Calculated properties

formula; system; theory; remark; isotropic Al-27 hyperfine coupling of the atom with the most spin (charge state +1) [MHz]
an O vacancy near the interface of amorphous Al2O3 on amorphous SiO2; 1.2 Å into the amorphous Al2O3 from interface 1, at a site bonded to 3 Al; HSE06 hybrid DFT; "one site in one model; this method missed its lab check"; 381.7